{"formula": "N vacancy near the heterointerface of Al0.5Ga0.5N grown pseudomorphically on GaN(0001)", "case": "interface 2: N-polar GaN(000-1) against Al0.5Ga0.5N, site 6.1 Å into GaN with 4 Ga neighbours", "xc": "HISS", "remark": "one site in one model; the same calculation in HSE06 missed its lab check", "energy of the +3/+1 transition level relative to the valence-band edge of GaN [eV]": 0.89, "energy of the +1/0 transition level relative to the valence-band edge of GaN [eV]": 3.61, "energy of the 0/-1 transition level relative to the valence-band edge of GaN [eV]": 3.66}